## magnesium carbodiimide (MgCN2) (space group R-3m)
HSE06 results
calculated energy band gap: 5.08 eV

## Yb2Si (space group Fm-3m)
r²SCAN results
calculated energy band gap: 0.00 eV